Simulation summary

an orthorhombic magnesium mercury sulfide MgHgS2(100) slab (Pna2_1) (10.6 Å slab) was studied in DFT (PBEsol), where its surface energy σ equals 0.38 J m⁻².

Within DFT (r2SCAN), a trigonal tin mercury sulfide SnHgS2(11-20) slab (P-3m1) (5.4 Å slab) is found to have a surface energy σ of 0.45 J m⁻².

The (10-10) face of hexagonal Y3IrNi2Al3 intermetallic (P-62m) (12.1 Å slab) was studied in r2SCAN+rVV10, where its surface energy σ equals 1.75 J m⁻².

Within SCAN+rVV10, the (100) face of tetragonal Sr2Pd intermetallic (I4/mcm) (3.7 Å slab) (remark: doubtful: it includes the strain energy of another functional's geometry) is found to have a surface energy σ of 0.65 J m⁻².